Simulation summary

We ran r²SCAN+rVV10 on Pu3Sb4 (space group I-43d, cubic) and found that its formation energy is -0.8 eV/atom.
When SnCaNa2S4 (space group I-4, tetragonal) is calculated with r2SCAN, the lowest energy change on exchanging the positions of two dissimilar atoms is 0.30 eV.